Calculated properties

monoclinic Ba1 Cs2 Cu2 H6 [C2/m] | r2SCAN shifted to the HSE06 gap | refractive index at long wavelengths 1.90 | electronic permittivity 3.63 | refractive index at 589 nm 2.02 | birefringence at long wavelengths 0.064 | birefringence at 589 nm 0.086 | onset of direct absorption at 1 per μm 2.66 eV
RbLiFe2Cl8 [C2/m] | r2SCAN+U+rVV10 shifted to the HSE06 gap | refractive index at long wavelengths 1.75 | electronic permittivity 3.07 | refractive index at 589 nm 1.81 | birefringence at long wavelengths 0.027 | birefringence at 589 nm 0.033 | Abbe number 15
tetragonal O7 Sr3 Ti1 V1 [I4mm] | r2SCAN+U shifted to the HSE06 gap | refractive index at long wavelengths 2.11 | electronic permittivity 4.43 | refractive index at 589 nm 2.17 | birefringence at long wavelengths 0.076 | birefringence at 589 nm 0.086 | onset of direct absorption at 1 per μm 4.24 eV
monoclinic ZrP$_2$O$_7$ (zirconium diphosphate) [P2$_1$/c] | r2SCAN shifted to the HSE06 gap | refractive index at long wavelengths 1.61 | electronic permittivity 2.60 | refractive index at 589 nm 1.63 | birefringence at long wavelengths 0.021 | birefringence at 589 nm 0.023 | Abbe number 51
monoclinic Au1 Ba1 O6 Se2 [C2/c] | r2SCAN shifted to the HSE06 gap | refractive index at long wavelengths 1.94 | electronic permittivity 3.78 | refractive index at 589 nm 2.21 | birefringence at long wavelengths 0.392 | birefringence at 589 nm 0.977 | onset of direct absorption at 1 per μm 2.36 eV
rhombohedral Br8 Cs1 Sb1 Zn2 [R-3] | r2SCAN shifted to the HSE06 gap + spin-orbit coupling | refractive index at long wavelengths 2.08 | electronic permittivity 4.31 | refractive index at 589 nm 2.19 | birefringence at long wavelengths 0.011 | birefringence at 589 nm 0.015 | Abbe number 12
(NH4)2ReF6 [P-3m1] | r2SCAN+rVV10 shifted to the HSE06 gap | refractive index at long wavelengths 1.54 | electronic permittivity 2.38 | refractive index at 589 nm 1.55 | birefringence at long wavelengths 0.007 | birefringence at 589 nm 0.007 | Abbe number 72
tetragonal Ge2 Nb1 O8 Y1 [I-4m2] | r2SCAN shifted to the HSE06 gap | refractive index at long wavelengths 2.01 | electronic permittivity 4.05 | refractive index at 589 nm 2.06 | birefringence at long wavelengths 0.110 | birefringence at 589 nm 0.113 | Abbe number 31
orthorhombic LiCmTi$_2$O$_6$ [Pmc2$_1$] | r2SCAN shifted to the HSE06 gap | refractive index at long wavelengths 2.19 | electronic permittivity 4.78 | refractive index at 589 nm 2.25 | birefringence at long wavelengths 0.079 | birefringence at 589 nm 0.086 | Abbe number 27
Sr6Bi2Ga12O27 [R3] | r2SCAN shifted to the HSE06 gap | refractive index at long wavelengths 1.82 | electronic permittivity 3.32 | refractive index at 589 nm 1.86 | birefringence at long wavelengths 0.012 | birefringence at 589 nm 0.012 | Abbe number 32
rhombohedral F6 Ni1 Re1 [R-3] | r2SCAN+U shifted to the HSE06 gap | refractive index at long wavelengths 1.63 | electronic permittivity 2.65 | refractive index at 589 nm 1.65 | birefringence at long wavelengths 0.015 | birefringence at 589 nm 0.017 | Abbe number 40
HgIF [P21/m] | r2SCAN+rVV10 shifted to the HSE06 gap | refractive index at long wavelengths 2.28 | electronic permittivity 5.20 | refractive index at 589 nm 2.61 | birefringence at long wavelengths 0.609 | birefringence at 589 nm 1.070 | onset of direct absorption at 1 per μm 2.02 eV
monoclinic Ca2 Na3 O6 Pa1 [C2/m] | r2SCAN shifted to the HSE06 gap | refractive index at long wavelengths 1.77 | electronic permittivity 3.13 | refractive index at 589 nm 1.79 | birefringence at long wavelengths 0.064 | birefringence at 589 nm 0.068 | Abbe number 45
AlSiPo [R-3m] | r2SCAN+rVV10 shifted to the HSE06 gap | refractive index at long wavelengths 3.10 | electronic permittivity 9.58 | refractive index at 589 nm 3.58 | birefringence at long wavelengths 0.186 | birefringence at 589 nm 0.223 | onset of direct absorption at 1 per μm 2.19 eV
trigonal Cl8 Li1 Mg2 Rb3 [P-3m1] | r2SCAN+rVV10 shifted to the HSE06 gap | refractive index at long wavelengths 1.60 | electronic permittivity 2.55 | refractive index at 589 nm 1.61 | birefringence at long wavelengths 0.016 | birefringence at 589 nm 0.016 | Abbe number 51
orthorhombic Ag2 S4 Si1 Sr1 [I222] | r2SCAN shifted to the HSE06 gap | refractive index at long wavelengths 2.38 | electronic permittivity 5.65 | refractive index at 589 nm 2.51 | birefringence at long wavelengths 0.153 | birefringence at 589 nm 0.179 | onset of direct absorption at 1 per μm 3.01 eV